Simulation summary

Calculations on the reaction Mo(C6H6)2* + O* → Mo(cyclo[CCHCHCHCHCH])(C6H6)* + OH* on Mo(110) precovered with 4.6 O per nm² (1.75 nm² cell) with harmonic transition-state theory on rev-vdW-DF2 (remark: this method missed its lab check on clean surfaces' barriers; may be too fast, as any rise to the separated fragments isn't counted) yield a log10 of the forward rate constant in site⁻¹ s⁻¹ at 200 °C and unit coverages of -2.2, a log10 of the forward rate constant in site⁻¹ s⁻¹ at 300 °C and unit coverages of 0.5 and a log10 of the forward rate constant in site⁻¹ s⁻¹ at 400 °C and unit coverages of 2.3.
Calculations on a Ga atom (neighbours O at 1.78, 1.81, 1.86 and 2.00 Å; nearest metal Ga at 2.76 Å; 3.74 Å from the defect) at an O vacancy (charge +2; the missing O was bonded to 2 In, 1 Ga and 1 Zn; nearest metals Zn at 2.0 Å, In at 2.4 Å, Ga at 2.6 Å, In at 2.8 Å and Zn at 3.2 Å) in amorphous InGaZnO₄ cooled from the melt at 3 K/ps with LAK on r²SCAN geometries (remark: such values missed their lab check; a learned potential made the glass) yield a C_Q(⁷¹Ga) of 34.3 MHz and a quadrupolar asymmetry of 0.74.
Calculations on a molybdenum-for-carbon substitution (MoC) in 3C-carborundum (space group F4̄3m) (charge +2, Mo relaxed off the site) with r²SCAN yield a distance r(Mo–Si) to the 3 nearest Si atoms adjacent to Mo or to its site before relaxation of 2.26 angstrom, a k_stretch(Mo–Si) for the 3 nearest Si neighbouring Mo or its starting site of 17.8 eV/Å², a distance r(Mo–C) to the 3 nearest C atoms adjacent to Mo or to its site before relaxation of 2.36 angstrom, a k_stretch(Mo–C) for the 3 nearest C neighbouring Mo or its starting site of 5.2 eV/Å², a Mo–Si distance (4th nearest Si among the neighbors of Mo and of its original site) of 2.70 angstrom and a Mo–Si stretching force constant for the 4th nearest Si among the neighbors of Mo and of its initial site of 3.8 eV/Å².
With r²SCAN+rVV10, we obtain for the reaction OH* + BuNH2 → C4H10N* + H2O (BuNH2 = butylamine) on amorphous Al2O3 with 7.2 OH per nm² (1.11 nm² cell) (remark: not checked against measurements; one patch of a glass that a learned potential made; the slab has a lower form) a reaction energy from the separated reactants to the adsorbed products of -0.31 eV, a reaction energy to the fully separated products, referenced to the separated reactants of 0.50 eV, a reaction energy between isolated reactants and isolated products, surface annealed of 0.32 eV and a by-product desorption energy of 0.81 eV.
With ωB97M(2)//PBE0-D3(BJ), we obtain for the gas-phase reaction CdMe2 + NH3 → CdMe(NH2) + CH4 (remark: not checked against measurements; a structure keeps a stray imaginary mode; the barrier from the reactants' complex may be much higher) a Δ‡H (one step, 298 K, from separated reactants) of 125.7 kJ/mol.
Calculations on an isolated pair of neutral Be and Pt atoms (lowest electronic state found) with scalar-relativistic r²SCAN yield a highest occupied molecular orbital (HOMO) energy at r = 0.45 Å of -4.00 eV, a highest occupied molecular orbital (HOMO) energy at r = 0.5 Å of -4.05 eV, a highest occupied molecular orbital (HOMO) energy at r = 0.6 Å of -4.10 eV, a highest occupied molecular orbital (HOMO) energy at r = 0.7 Å of -4.12 eV, a highest occupied molecular orbital (HOMO) energy at r = 0.8 Å of -4.04 eV and a highest occupied molecular orbital (HOMO) energy at r = 0.9 Å of -3.67 eV.
With r²SCAN with spin–orbit coupling, we obtain for tetragonal yttrium dicarbide (space group I4/mmm) (r2SCAN structure) a Sharvin conductance per unit area through the (001) plane of 0.824 ×10¹⁵ S/m², a Sharvin conductance per unit area through the (100) plane of 0.658 ×10¹⁵ S/m², a Sharvin conductance per unit area through the (110) plane of 0.606 ×10¹⁵ S/m², a Sharvin conductance per unit area through the (101) plane of 0.709 ×10¹⁵ S/m² and a Sharvin conductance per unit area through the (111) plane of 0.648 ×10¹⁵ S/m².
With r²SCAN, we obtain for an O atom (neighbours Ga at 1.76 Å (which has 4 O), Ga at 1.84 Å (4 O), Ga at 2.31 Å (5 O); 2.77 Å from the defect) at an O vacancy (charge +2; the missing O was bonded to 3 Ga; nearest metals Ga at 2.1 Å, Ga at 2.4 Å, Ga at 3.0 Å, Ga at 3.2 Å and Ga at 3.5 Å) in Ga₂O₃ in the amorphous state (remark: such values missed their lab check; a learned potential made the glass; the structure isn't a minimum in HSE06; includes a lasting rearrangement of the glass) a ¹⁷O quadrupolar coupling constant C_Q of -4.70 MHz and a quadrupolar asymmetry of 0.89.
Calculations on aminated monoclinic HfO2(001), with 3.8 bridging NH2 and 3.8 bridging OH per nm², after replacing 3.8 NH2 per nm² by Br (1.05 nm² cell) with r²SCAN+rVV10 (remark: the starting surface has a lower form) yield an initial-state mean Bader charge of the surface hafnium atoms that go on to bond 1 added Br of 2.66 e, a mean Bader charge of surface Hf bonded to 1 added Br, after modification of 2.65 e, a mean d(Hf–O) of intact back bonds, pre-modification, surface Hf receiving 1 added Br of 2.086 angstrom and an average length of the unbroken Hf–O back bonds after surface modification, for surface Hf atoms with 1 added Br attached of 2.105 angstrom.
With rev-vdW-DF2//r²SCAN+rVV10, we obtain for CF₃CH₂OH adsorbed on α-cristobalite SiO₂(101) with 4.9 × 10¹⁴ single silanols per cm² (coverage 0.61 per nm², intact) (remark: the same calculation in r2SCAN+rVV10 missed its lab check) an adsorbate binding energy E_b (more negative = stronger binding) of -0.68 eV.
With ωB97M-V//ωB97X-D3(BJ), we obtain for the gas-phase dissociative ionization e⁻ + GeCl(NMe2) → Ge(NMe2)⁺ + Cl + 2 e⁻ (remark: not checked against measurements) a 0 K thermochemical threshold energy of 10.61 eV.
Calculations on interstitial Ge in NiSi (space group Pnma) with RPBE on r²SCAN geometries (remark: not checked against measurements; it pushes an atom of Si off its site) yield a dissolution energy of Ge, referenced to bulk Ge of 3.23 eV.
Calculations on the reaction Mo(CO)5* + H2 → Mo(CO)4(H2)* + CO on Si(100)-(2×1), with one H on each dimer atom, carrying the product of Mo(CO)6 → Mo(CO)5* + CO (1.18 nm² cell, gas at 10 Pa) with transition-state theory on optB88-vdW//r²SCAN+rVV10 (remark: not checked against measurements; a lower path may exist; the ligand could probably leave far faster unaided) yield a log10 of the net rate per site in s⁻¹ at 150 °C, ignoring competing reactions of -12.9, a log10 of the net rate per site in s⁻¹ at 250 °C, ignoring competing reactions of -9.5, a log10 of the net rate per site in s⁻¹ at 350 °C, ignoring competing reactions of -7.1 and a log10 of the net rate per site in s⁻¹ at 450 °C, ignoring competing reactions of -5.4.
Calculations on face-centered cubic Ir(110) with one adsorbed Cl atom in each surface cell (125 Å² surface cell) with r²SCAN (remark: not checked against measurements) yield a k∥-conserving fraction of electron reflection of 0.83 and an interband reflection fraction for electrons of 0.29.
Calculations on gaseous C3F8 (name: octafluoropropane) with r²SCAN-D4//ωB97X-D3(BJ) (remark: not checked against measurements; the ion is at best metastable) yield an AEA (highly stretched anion) of 0.11 eV and a VDE (pronounced bond lengthening in the anion) of 2.96 eV.
Calculations on the Si-O hydrolysis step in acidic wet etching of low-k OSG (modeled by the Si(CH₃)₂(OH)-OSiH₃ cluster) with aqueous H₃O⁺ (3 further explicit waters, etchant at 1 mol/L, associative path) with ωB97M-V/SMD//B3LYP-D4 (remark: this method missed its lab check; probably too high, as the hydronium must stay beside the bond) yield an electronic energy of the reactant complex relative to the isolated reactants of -38.3 kJ/mol, a ΔE_el(separated reactants → TS1, Si–O formation + H transfer) of 30.2 kJ/mol, an electronic energy of the adduct intermediate relative to the separated reactants of 22.8 kJ/mol, an electronic energy ΔE_el of the second TS (H transfer with rupture of the Si–O bond) referenced to the infinitely separated reactants of 23.3 kJ/mol and an electronic energy of the post-reactive complex measured from the reactants at infinite separation of -19.3 kJ/mol.